Simulation summary

formula & symmetry & system & theory & PBE-optimized volume [Å3/atom] & GGA-PBE formation energy E$_{form}$ [eV/atom] \\
\hline
ZrTa2ReOs2 & P4/mmm & compare: mixture & DFT-PBE & 16.73 & -0.402 \\